DFT results

HSE06@PBE gives an isolated sheet of tin selenide (SnSe) an ionization potential of 4.32 eV.